Computed values

Q: What does DFT-r2SCAN give for a Ga dopant on an Al site (GaAl) in Zr2Al2Si2C5 in R-3m, #166 (25% Ga)?
A: The lattice constant a is 3.280 Å, the lattice constant c is 40.91 Å, the mean distance from the doped site to its 3 nearest neighbours is 1.933 Å and the change in volume per atom is 0.746 %.